short-circuited TiN(111)/Pca2_1-Hf0.5Zr0.5O2(001)/TiN(111) heterostructure with each electrode terminated by its Ti plane, 8 cation planes thick, ordered alloy, rock-salt TiN strained to fit the film, abrupt single-domain model, polarization counted from cubic fluorite, polarized from bottom to top, with one O moved from the film's outermost layer into the electrode at the top interface, one per 79 Å², neutral cell / spin-polarized r²SCAN+rVV10 on geometries relaxed without spin (remark: the same calculation in r2SCAN+rVV10 missed its lab check; an electrode reconstructed; the defect may be spread over several sites; the film became distorted at an interface) / energy cost of moving the O atom from the film into the electrode 0.35 eV
a shorted capacitor of polar (Pca21) Hf0.5Zr0.5O2 (001) between Hf-ended HfN(111) electrodes, 8 cation planes thick, ordered alloy, rock-salt HfN strained to fit the film, abrupt single-domain model, polarization counted from cubic fluorite, polarized from bottom to top, with one O moved from the film's outermost layer into the electrode at the bottom interface, one per 79 Å², neutral cell / PBEsol with a finer k-mesh on r²SCAN+rVV10 geometries (remark: the same calculation in r2SCAN+rVV10 missed its lab check; the electrode is strained by up to 5.3%; the film became distorted at an interface) / energy cost of moving the O atom from the film into the electrode 6.63 eV
(001)-oriented polar orthorhombic HfO2 (space group Pca2_1) between short-circuited (0001)-oriented ruthenium electrodes, 8 cation planes thick, hcp Ru strained to fit the film, abrupt single-domain model, polarization counted from cubic fluorite, polarized from bottom to top, with one O moved from the film's outermost layer into the electrode at the top interface, one per 79 Å², neutral cell / RPBE on r²SCAN+rVV10 geometries (remark: the same calculation in r2SCAN+rVV10 missed its lab check; the electrode is strained by up to 6.4%) / energy cost of moving the O atom from the film into the electrode 4.17 eV
(001)-oriented polar orthorhombic Hf0.5Zr0.5O2 (space group Pca2_1) between short-circuited (111)-oriented copper electrodes, 8 cation planes thick, ordered alloy, fcc Cu strained to fit the film, abrupt single-domain model, polarization counted from cubic fluorite, polarized from bottom to top, with one O moved from the film's outermost layer into the electrode at the top interface, one per 79 Å², neutral cell / LDA on r²SCAN+rVV10 geometries (remark: the same calculation in r2SCAN+rVV10 missed its lab check) / energy cost of moving the O atom from the film into the electrode 3.50 eV
(001)-oriented polar orthorhombic Hf0.5Zr0.5O2 (space group Pca2_1) between short-circuited (110)-oriented palladium electrodes, 8 cation planes thick, ordered alloy, fcc Pd strained to fit the film, abrupt single-domain model, polarization counted from cubic fluorite, polarized from bottom to top, with one O moved from the film's outermost layer into the electrode at the top interface, one per 79 Å², neutral cell / r²SCAN+rVV10 (remark: this method missed its lab check; an electrode reconstructed; the defect may be spread over several sites) / energy cost of moving the O atom from the film into the electrode 3.51 eV
short-circuited TiC(111)/Pca2_1-Hf0.5Zr0.5O2(001)/TiC(111) heterostructure with each electrode terminated by its Ti plane, 8 cation planes thick, ordered alloy, rock-salt TiC strained to fit the film, abrupt single-domain model, polarization counted from cubic fluorite, polarized from bottom to top, with one O moved from the film's outermost layer into the electrode at the bottom interface, one per 79 Å², neutral cell / r²SCAN+rVV10 (remark: this method missed its lab check; an electrode reconstructed; the defect may be spread over several sites; the film became distorted at an interface) / energy cost of moving the O atom from the film into the electrode 1.01 eV
(001)-oriented polar orthorhombic HfO2 (space group Pca2_1) between short-circuited (110)-oriented rhodium electrodes, 8 cation planes thick, fcc Rh strained to fit the film, abrupt single-domain model, polarization counted from cubic fluorite, polarized from bottom to top, with one O moved from the film's outermost layer into the electrode at the bottom interface, one per 79 Å², neutral cell / LDA on r²SCAN+rVV10 geometries (remark: the same calculation in r2SCAN+rVV10 missed its lab check) / energy cost of moving the O atom from the film into the electrode 2.78 eV
(001)-oriented polar orthorhombic HfO2 (space group Pca2_1) between short-circuited (110)-oriented platinum electrodes, 8 cation planes thick, fcc Pt strained to fit the film, abrupt single-domain model, polarization counted from cubic fluorite, polarized from bottom to top, with one O moved from the film's outermost layer into the electrode at the bottom interface, one per 79 Å², neutral cell / PBEsol on r²SCAN+rVV10 geometries (remark: the same calculation in r2SCAN+rVV10 missed its lab check; the electrode is strained by up to 6.2%; an electrode reconstructed; the defect may be spread over several sites; includes a change in the film far from the defect) / energy cost of moving the O atom from the film into the electrode 3.12 eV